- (100) MgSc2Ga2 surface (P4/mbm, tetragonal), 10.9 Å film: r²SCAN (remark: doubtful: it includes the strain energy of another functional's geometry) E_surf 1.57 J/m2
- Fe3Co (Immm), (010) surface, 7.9 Å film: r²SCAN (remark: doubtful: it includes the strain energy of another functional's geometry) E_surf 2.62 J/m2
- (110) low-cristobalite GaPO4 surface, 9.9 Å film: PET-MAD-S 1.6 (machine-learned potential) E_surf 0.96 J/m2
- Nb (Im-3m), (311) surface, 5.5 Å film: GGA-PBEsol E_surf 2.80 J/m2; vs measured: Nb (Im-3m): mean surface energy = 2.1 J/m² (high temperature, printed temperature unit doubtful)
- W (Im-3m), (111) surface, 15.6 Å film: spline MEAM (force field) E_surf 3.82 J/m2; vs measured: W (Im-3m): mean surface energy = 2.9 J/m²
- Cu2O (Pn-3m), (111) surface, 7.4 Å film: rigid-ion Morse (force field) E_surf 0.73 J/m2
- rutile GeO2 (P42/mnm), (100) surface, 6.7 Å film: MACE-MPA-0 (machine-learned potential) E_surf 0.90 J/m2
- (11-20) δ-WN surface (P-6m2, hexagonal), 14.3 Å film: PBE+rVV10L (remark: doubtful: it includes the strain energy of another functional's geometry) E_surf 2.13 J/m2
- (001) wolframite-type MgWO4 surface, 4.9 Å film: PET-MAD-S 1.6 (machine-learned potential) E_surf 0.93 J/m2
- (10-10) Li6AgZn surface (R-3m, rhombohedral), 5.2 Å film: GGA-PBE (remark: doubtful: it includes the strain energy of another functional's geometry) E_surf 0.69 J/m2
- B2 MgY (Pm-3m), (110) surface, 8.1 Å film: LDA E_surf 1.09 J/m2
- (110) TiS2 surface (I-42d, tetragonal), 7.6 Å film: GGA-PBE (remark: doubtful: the cells may differ in a second way, such as a distortion that only some of them made, so their differences needn't come from the stated change) E_surf -0.04 J/m2
- Hf2Pd (I4/mmm), (100) surface, 8.2 Å film: BLYP (remark: doubtful: it includes the strain energy of another functional's geometry) E_surf 1.70 J/m2
- TiZrN2 (P4/mmm), (110) surface, 4.4 Å film: PET-OMAD-S (machine-learned potential) E_surf 1.33 J/m2
- (11-20) Cr2CO surface (P-6m2, hexagonal), 8.2 Å film: AM05 (remark: doubtful: it includes the strain energy of another functional's geometry) E_surf 2.25 J/m2
- (110) rock salt PbTe surface, 9.1 Å film: PET-OMat-S (machine-learned potential) E_surf 0.19 J/m2